{"compound": "Ba2Au4In3Ge", "space_group": "P-4m2", "method": "r2SCAN", "N(EF) with SOC [per eV per atom]": 0.55}